| formula | symmetry | method | E_f [eV/atom] |
|---|---|---|---|
| Ca2Ni3Ru3B4 | Cmmm, #65 | r²SCAN | -0.35 |